[DD-r2SCANH] rhombohedral sodium terbium selenide NaTbSe2 [R-3m, no. 166] (remark: 4f levels left out): calculated Eg = 3.19 eV
[DD-r2SCANH with spin-orbit coupling] orthorhombic magnesium zinc tin oxide MgZnSnO4 [Imma, no. 74]: calculated Eg = 5.26 eV
[DFT-HSE06] triclinic aluminum vanadate [P-1, no. 2]: calculated Eg = 4.72 eV
[DFT-HSE06] orthorhombic cesium telluride Cs2Te2 [Pbam, no. 55]: calculated Eg = 1.80 eV
[DD-RSH-CAM] rock-salt magnesium sulfide: calculated Eg = 4.47 eV
[evGW0] orthorhombic InNOZn [Pca2_1, no. 29]: calculated Eg = 1.38 eV
[DFT-HSE06] zinc-blende BeS [F-43m]: calculated Eg = 4.07 eV [measured: band gap 5.5 eV]
[r2SCAN+rVV10] cubic intermetallic CaIn [Pm-3m, no. 221]: calculated Eg = 0.00 eV
[an optimally tuned hybrid with spin-orbit coupling] chalcopyrite zinc silicon arsenide: calculated Eg = 1.79 eV [measured: band gap 1.7 eV (chalcopyrite, 298 K)]
[DFT-HSE06] rorisite (calcium fluorochloride): calculated Eg = 7.29 eV
[DFT-r2SCAN] InO3Rh perovskite: calculated Eg = 0.92 eV
[DFT-HSE06] In2SiS3 [P-1]: calculated Eg = 1.80 eV